First-principles data

r2SCAN+rVV10 gives the reaction SiMe2(NMe2)2 → SiMe2(NMe2)* + NMe2* (SiMe2(NMe2)2 = bis(dimethylamino)dimethylsilane) on amorphous MoO3 with 4.1 OH per nm² (a model of molybdenum's native oxide) (1.46 nm² cell) (remark: a structure isn't fully relaxed; one patch of a glass that a learned potential made) a Bader charge of the reacting O atom at the transition state of -1.12 e, a Bader charge of the reacting Mo atom at the transition state of 2.75 e, a Bader charge of the reacting Si atom at the transition state of 3.03 e and a Bader charge of the reacting N atom at the transition state of -1.27 e.
ωB97M-V/SMD//B3LYP-D4 gives the second intermediate in the aqueous cleavage of the Ge-O bond of GeF3-OGe(OH)3 (a cluster model of GeO2) by H2O2 (keeping its O-O bond) (3 further explicit waters, etchant at 1 mol/L, associative path; at this point: adduct) a Ge-O Wiberg bond order (bond to the leaving group) of 0.73, an intrinsic atomic orbital charge on the central Ge of 1.87 e and an intrinsic atomic orbital charge on the leaving O of -0.94 e.
B2GP-PLYP-D3(BJ)//ωB97X-D3(BJ) gives the gas-phase dissociative electron attachment e⁻ + Ni(dmap) → Ni⁻ + dmap (dmap: 1-dimethylamino-2-propoxo) (remark: not checked against measurements; the double hybrid and the other functionals disagree; spin-contaminated; an electronic state is unsure) a thermochemical threshold energy at 0 K of 1.80 eV.
HSE06 predicts that an O vacancy near the interface of amorphous HfO2 on amorphous Al2O3 (5.2 Å into the amorphous HfO2 from interface 2, at a site bonded to 4 Hf, Fermi level at the VBM of amorphous HfO2, against O2 molecules) (remark: one site in one model; not checked against measurements) has a formation energy (charge +1) of 2.66 eV, a formation energy (charge 0) of 6.41 eV, a formation energy (charge -1) of 11.29 eV and a formation energy (charge -2) of 16.47 eV.
transition-state theory with Eckart tunneling on PBE0-D3(BJ)//ωB97X-D3(BJ) predicts that the gas-phase reaction Si(CH3)3(N(CH3)2) + Si(CH3)(OSiH3)3 → Si(CH3)4 + Si(OSiH3)3(N(CH3)2) (second reactant: a molecular model of a methyl; surface modeled: a low-k organosilicate) (remark: not checked against measurements) has a log10 of the rate constant in cm³ molecule⁻¹ s⁻¹ (100 °C, high-pressure limit) of -50.1, a log10 of the rate constant in cm³ molecule⁻¹ s⁻¹ (200 °C, high-pressure limit) of -43.4, a log10 of the rate constant in cm³ molecule⁻¹ s⁻¹ (300 °C, high-pressure limit) of -39.0 and a log10 of the rate constant in cm³ molecule⁻¹ s⁻¹ (400 °C, high-pressure limit) of -35.8.
scalar-relativistic Hartree-Fock predicts that a pair of neutral Te and Ta atoms in vacuum (lowest electronic state found, relative to the separated-atom limit) (remark: not checked against measurements) has an interaction energy (0.9 Å apart) of 466.3 eV and an interaction energy (1 Å apart) of 300.2 eV.
scalar-relativistic r2SCAN gives an isolated pair of neutral Te and Ir atoms (lowest electronic state found, positive if the Ir end is positive) a dipole moment (0.9 Å apart) of -3.41 D, a dipole moment (1 Å apart) of -2.44 D, a dipole moment (1.1 Å apart) of -1.39 D, a dipole moment (1.2 Å apart) of -0.70 D, a dipole moment (1.3 Å apart) of -1.38 D and a dipole moment (1.4 Å apart) of -0.76 D.
DD-r2SCAN gives substitutional hafnium on the aluminum site in theta-Al2O3 (lowest-energy configuration for each charge state) (remark: not checked against measurements) a relaxation volume (charge +1, Fermi level at the valence band top) of 11.0 Å³, a relaxation volume (charge +1, Fermi level at the conduction band bottom) of 18.3 Å³, a slope of the formation energy with tensile biaxial strain in the (001) plane (charge +1, Fermi level at the valence band top) of -243 meV/% and a slope of the formation energy with tensile strain under uniaxial stress along [100] (charge +1, Fermi level at the valence band top) of -55 meV/%.
transition-state theory on rev-vdW-DF2//r2SCAN+rVV10 gives MoOCl4 adsorbed on a full inhibitor layer of trimethoxy(propyl)silane (bound by Si(nPr)(OMe)3 → SiC5H13O2* + CH2O* + ½ H2; 2.0 per nm²), less one molecule per cell, on bare Mo(110) surface (1.54 nm² periodic slab model) (remark: not checked against measurements; its electronic state is in doubt; with estimated vibrations) a Arrhenius activation energy of molecular desorption (400 °C) of 6.06 eV, a log10 of the rate constant of molecular desorption in s⁻¹ (250 °C) of -40.9, a log10 of the rate constant of molecular desorption in s⁻¹ (400 °C) of -27.8 and a log10 of the rate constant of molecular desorption in s⁻¹ (550 °C) of -19.6.
ωB97M-V//ωB97X-D3(BJ) predicts that the gas-phase dissociative electron attachment e⁻ + OsO2Cl → OsOCl⁻ + O (remark: not checked against measurements; spin-contaminated) has a thermochemical threshold energy at 0 K of 3.46 eV.
r2SCAN-D4/SMD//B3LYP-D4 with no outer waters gives the displacement of H2O from neutral [PdCl2(H2O)2] by Cl⁻ in water to give the [PdCl3(H2O)]⁻ anion (remark: the same calculation in ωB97M-V/SMD missed its lab check; the method's mean absolute error on like measurements is 8.8 log units) a log10 of the binding constant at 25 °C of 10.7.
PBEsol on r2SCAN geometries predicts that Nb on Ir's site at the intrinsic stacking fault on (111) in Ir (#225) (remark: not checked against measurements) has a segregation energy (on the site nearest the fault plane, negative if bound) of -0.326 eV.
transition-state theory on HSE06-D3(BJ)//r2SCAN+rVV10 gives the etch step (*Ge)2GeCl2 → the surface without it + GeCl2(g) (GeCl2 leaving; once the site has reacted with 1 HCl) on Ge(111) capped by a monolayer of Cl, one on each topmost Ge (in-plane supercell area: 1.25 nm2) (remark: r2SCAN+rVV10 missed its lab check on barriers; includes the strain of a crowded layer; its electronic state is in doubt; the products lie above the transition state) a log10 of the rate constant of crossing the barrier in s⁻¹ (25 °C) of -5.0, a log10 of the rate constant of crossing the barrier in s⁻¹ (250 °C) of 3.4 and a log10 of the rate constant of crossing the barrier in s⁻¹ (600 °C) of 7.9.
transition-state theory on ωB97M-V//r2SCAN+rVV10 gives the reaction SiCl2(g) + Cl* → SiCl3* (insertion in a surface bond) at a surface Si atom on Cl-covered Si(001)-2×1, with one Ge atom just under the site (2.36 nm² cell) (remark: not checked against measurements) a log10 of the rate constant of crossing the barrier in s⁻¹ (from the adsorbed state, 800 °C) of 9.0.
HISS predicts that substitutional gold on the silicon site in alpha-quartz SiO2 (#154) (net magnetization 0 μB (q = -1), 1 μB (q = -2)) (remark: a lower electronic state was found; one vibration describes it poorly; such barriers missed their lab check, and real ones can be far lower) has a classical capture barrier from the configuration-coordinate curves (electron capture at charge -1) of 0.02 eV, a Marcus capture barrier (electron capture at charge -1) of 0.00 eV and a Marcus capture barrier (hole capture at charge -2) of 2.10 eV.
rev-vdW-DF2 with HSE06 band edges gives Mo on Y's site in YAG (Y3Al5O12) (Ia-3d) (with the pure elements as reservoirs) (remark: not checked against measurements) a formation energy with Fermi level in mid gap of 6.43 eV and a most stable charge with Fermi level in mid gap of 1 e.
r2SCAN+rVV10 predicts that the reaction Si-CH3 + NH3 → Si-NH2 + CH4 of one molecule with one Si-CH3 bond in methyl-terminated OSG (SiCOH) with Me/Si ≈ 0.67 (Si27C18O45H54 cell) (attack on Si bonded to 3 O and 1 C, cleaving one typical 1.83 Å bond to C that carries 3 H and 1 Si, at 108°, 111° and 113° to that bond) (remark: the glass is a bond-switching model) has a calculated gap of the cell at Γ (before the molecule comes) of 6.23 eV, a calculated gap of the cell at Γ (with the molecule beside it, before it reacts) of 5.06 eV, a calculated gap of the cell at Γ (at the transition state) of 5.07 eV and a calculated gap of the cell at Γ (in the product) of 5.32 eV.
HSE06 on r2SCAN geometries gives a Zn atom (bonded to 4 O; 2.54 Å from the defect) at interstitial H (charge -1; as a hydroxyl; nearest metals Zn at 2.5 Å, In at 2.7 Å, Zn at 2.7 Å, Ga at 3.0 Å and Zn at 3.2 Å) in low-density amorphous structure of InGaZnO4 at 5.24 grams per cubic centimetre (remark: such values missed their lab check; a learned potential made the glass; metals trap two of the electrons, and in HSE06 such forms are almost never as stable as charge +1; includes a lasting rearrangement of the glass) a quadrupole coupling C_Q of ⁶⁷Zn of -27.0 MHz.
B2GP-PLYP-D3(BJ)//ωB97X-D3(BJ) predicts that gas-phase negative ion formation via e⁻ + MoF3Cl2 → MoF3Cl⁻ + Cl (remark: not checked against measurements) has a thermochemical threshold energy at 0 K of 0.08 eV.
r2SCAN predicts that an O atom (bonded to 3 In and 1 Zn; 3.65 Å from the defect) at interstitial H (charge -1; as a hydroxyl; nearest metals Zn at 2.2 Å, Zn at 2.4 Å, In at 2.6 Å, In at 2.6 Å and In at 2.7 Å) in amorphous InZnO_x (In/Zn = 1/1) (remark: not checked against measurements; a learned potential made the glass; metals trap two of the electrons, and in HSE06 such forms are almost never as stable as charge +1; includes a lasting rearrangement of the glass; without the cell's charged background, about 0.2 eV higher per unit of positive charge; with the core hole its sign may differ) has an initial-state O 1s binding-energy shift (relative to its element's mean in the defect-free film) of -0.09 eV and an initial-state O 1s binding-energy shift (relative to the same atom without the defect) of -0.02 eV.
rev-vdW-DF2//r2SCAN+rVV10 gives the reaction InCH3(g) → InCH3* (adsorption of a growth species) on clean (2×2)-reconstructed AlN(0001) with aluminum adatoms (1.00 nm² simulation cell) (remark: not checked against measurements) an adsorption energy (negative if bound) of -2.27 eV.
r2SCAN predicts that an O vacancy near the interface of amorphous Al2O3 on amorphous SiO2 (3.0 Å into the amorphous SiO2 from interface 2, at a site bonded to 2 Si) (remark: one site in one model; not converged with the cell's size; the same calculation in HSE06 missed its lab check) has an effective correlation energy U (charge +1) of -0.21 eV.
rev-vdW-DF2 gives SiH2N(CH3)2 on the Si-terminated C49-TiSi2(021) surface (a < c < b) a net Bader charge on the adsorbate of -0.64 e, a work function change on adsorption (one adsorbate per 1.36 nm²) of -0.70 eV and a highest harmonic wavenumber of the adsorbate of 3031 cm-1.
r2SCAN on r2SCAN+rVV10 geometries gives a surface Si atom (bonded to 3 Co and 2 Si, and to Cl of the adsorbate; level with the adsorbate-free surface's top heavy atom) beside reacted SOCl2 (split into OS (on Co and Si) and 2 × Cl (on Co and Si)) on (111)-oriented CoSi2 with a bare surface ending in the atomic planes Si, Co, Si (surface coverage 0.91 nm⁻²) (remark: other products may be lower) a Bader charge of Si (ground state) of 0.95 e and a Bader charge of Si (with the core hole, counting its charge) of 0.02 e.